Compound  Symmetry  System  Method  Energy of adsorption of hydrogen from D4-corrected HSE06 [eV]  Energy of adsorption of sulfur from D4-corrected HSE06 [eV]  E_ads(H) − E_ads(S) (HSE06+D4) [eV]
Hf2CN  R-3m  (10-14) surface  the study of adsorption in HSE06+D4 (starting from r²SCAN's structures)  0.19  -1.38  1.57